DFT results

free-standing Hf$_{0.5}$Zr$_{0.5}$O$_{2}$ slab (parent phase: polar orthorhombic Pca21, orientation: (101), cation layers: 8), c as the polar axis, Hf layers alternating with Zr layers, 37 Å² surface cell with 2 H⁺ bound to the negative side and 2 OH⁻ to the positive side by r2SCAN+rVV10 (remark: not checked against measurements; includes the effect of the field from its faces' net charge; the bare film is only metastable; it may have no barrier to the lower form; only metastable) => H$_{2}$O uptake energy of the bare film, normalised to the number of charge pairs placed on its faces (negative if favourable) -2.036 eV
free-standing ZrO$_{2}$ slab (parent phase: polar orthorhombic Pca21, orientation: (100), cation layers: 6), polar axis: c, adsorbed HCl: 1 per face, cell area: 26 Å² by r2SCAN on r2SCAN+rVV10 geometries (remark: not checked against measurements; the bare film is only metastable) => adsorption energy per HCl relative to the bare film (negative if favorable) -1.497 eV
a free-standing (001) film of 3 cation layers cut from polar orthorhombic (Pca21) HfO2, polar axis c, with 1 × (F⁻ added on the positive face and O replaced by F on the negative face) per 26 Å² cell by r2SCAN+rVV10 (remark: not checked against measurements; the bare film is only metastable) => energy change relative to the clean slab per surface charge pair added, with HF uptake and H$_{2}$O release (negative if favourable) -4.381 eV, ΔIP vs. bare film (bulk VBM reference, mean of both surfaces) -0.08 eV